Simulation summary

According to vdW-DF-C09, La2PbSnO6 [R3] (remark: doubtful: it includes the strain energy of another functional's geometry) has a ΔHf of -2.65 eV per atom.
According to BEEF-vdW, Cu2ZnTiS2Se2 [Fmm2] has a ΔHf of -0.70 eV per atom.
At the BEEF-vdW level, Pt10InPb [Pmmm] shows a ΔHf of -0.12 eV per atom.
At the optB88-vdW level, SnAsTe3 [P21/m] shows a ΔHf of -0.08 eV per atom.
At the DFT (LDA) level, CrSn3 [I4/mmm] (remark: doubtful: it includes the strain energy of another functional's geometry) shows a ΔHf of 0.48 eV per atom.
At the MACE-MPA-0 (machine-learned potential) level, La6SbPO6 [Cm] shows a ΔHf of -2.96 eV per atom.
According to PET-OMat-S (machine-learned potential), Ca2Ni3PdGe2P2 [C2] has a ΔHf of -0.72 eV per atom.
According to PET-OMAD-S (machine-learned potential), WTiSn2Te8 [C2/m] has a ΔHf of -0.18 eV per atom.